ωB97M-V//ωB97X-D3(BJ) run on reactant complex of the gas-phase abstraction Rh(EtCp)(chd) + F → Rh(cyclo[C(CHCH3)CHCHCHCH])(chd) + HF, doublet; chd: 1,3-cyclohexadiene (remark: not checked against measurements) finished: enthalpy at 298 K relative to the separated reactants = -246.2 kJ/mol
PW6B95-D3(BJ)//ωB97X-D3(BJ) run on product complex of the gas-phase protolysis RuCp2 + PH3 → Ru(PH2)Cp + CpH, singlet state (remark: not checked against measurements) finished: enthalpy at 298 K relative to the separated reactants = 82.7 kJ/mol
r2SCAN-D4//ωB97X-D3(BJ) run on reactant complex of the gas-phase abstraction Ti(CH3CH(CH3)O)4 + CH3 → Ti(CH3CH(CH3)O)3(CH3C(CH3)O) + CH4, total electron spin 1/2 (remark: not checked against measurements) finished: enthalpy at 298 K relative to the separated reactants = -4.9 kJ/mol
r2SCAN-D4//ωB97X-D3(BJ) run on the reactant complex of the gas-phase ligand exchange TaH(CH3O)4 + BH3 → TaH2(CH3O)3 + BH2OCH3, singlet (remark: not checked against measurements) finished: enthalpy at 298 K relative to the separated reactants = -176.2 kJ/mol
PBE0-D3(BJ)//ωB97X-D3(BJ) run on exit-channel complex of the gas-phase TaCl5 + GeH3 → TaCl4 + GeH3Cl abstraction, total electron spin 1/2 (remark: not checked against measurements; strong spin-orbit coupling is left out) finished: enthalpy at 298 K relative to the separated reactants = -81.6 kJ/mol
PBE0-D3(BJ)//ωB97X-D3(BJ) run on the reactant complex of the gas-phase ligand exchange Ga(C2H5)(CH3)2 + Al(CH3)3 → Ga(CH3)3 + Al(C2H5)(CH3)2, singlet (remark: not checked against measurements) finished: enthalpy at 298 K relative to the separated reactants = -67.2 kJ/mol
ωB97M-V//ωB97X-D3(BJ) run on reactant complex of the gas-phase protolysis AlH(CH3)2 + HN(CH3)2 → AlH(N(CH3)2)(CH3) + CH4, singlet state (remark: not checked against measurements) finished: enthalpy at 298 K relative to the separated reactants = -121.7 kJ/mol
ωB97M-V//ωB97X-D3(BJ) run on the reactant complex of the gas-phase abstraction Rh(EtCp)(cod) + CH3 → Rh(cyclo[CH2CH2CHCHCH2CHCHCH])(EtCp) + CH4, doublet; cod: 1,5-cyclooctadiene (remark: not checked against measurements) finished: enthalpy at 298 K relative to the separated reactants = -1.9 kJ/mol
ωB97M-V//ωB97X-D3(BJ) run on product-side complex on the gas-phase ligand-exchange pathway from Hf(CH3)F3 + Al(CH3)3 to Hf(CH3)2F2 + Al(CH3)2F, singlet state (remark: not checked against measurements) finished: enthalpy at 298 K relative to the separated reactants = -125.2 kJ/mol
PBE0-D3(BJ)//ωB97X-D3(BJ) run on post-reactive complex in the gas-phase reaction of PtF6 with CH3OH to give Pt(CH3O)F5 and HF, on the triplet surface (remark: not checked against measurements; strong spin-orbit coupling is left out) finished: enthalpy at 298 K relative to the separated reactants = -168.8 kJ/mol
PW6B95-D3(BJ)//ωB97X-D3(BJ) run on the product complex of the gas-phase silylation HfF4 + SiHCl3 → Hf(SiCl3)F3 + HF, singlet (remark: not checked against measurements) finished: enthalpy at 298 K relative to the separated reactants = 148.7 kJ/mol
PW6B95-D3(BJ)//ωB97X-D3(BJ) run on the reactant complex of the gas-phase protolysis ZrF4 + CH3CH(CH3)OH → Zr(CH3CH(CH3)O)F3 + HF, singlet (remark: not checked against measurements) finished: enthalpy at 298 K relative to the separated reactants = -86.0 kJ/mol